Simulation summary

a-Si0.75Al0.25O1.88 was studied in r²SCAN+rVV10 (remark: a learned potential made the glass; this method failed its lab check; its conductivities tend to be low), where its thermal conductivity at 100 K from Allen-Feldman theory equals 0.448 W/m·K, its thermal conductivity at 150 K from Allen-Feldman theory equals 0.628 W/m·K, its thermal conductivity at 200 K from Allen-Feldman theory equals 0.755 W/m·K, its thermal conductivity at 250 K from Allen-Feldman theory equals 0.848 W/m·K, its thermal conductivity at 400 K from Allen-Feldman theory equals 1.02 W/m·K and its thermal conductivity at 500 K from Allen-Feldman theory equals 1.08 W/m·K. a-Hf0.58Sr0.42O1.58 was studied in r²SCAN+rVV10 (remark: a learned potential made the glass; this method failed its lab check; its conductivities tend to be low), where its thermal conductivity at 600 K from Allen-Feldman theory equals 0.754 W/m·K.